DFT results

- plutonium(III) oxyfluoride (PuOF) (P4/nmm): r²SCAN largest single-site spin moment (m_max) 4.404 μ_B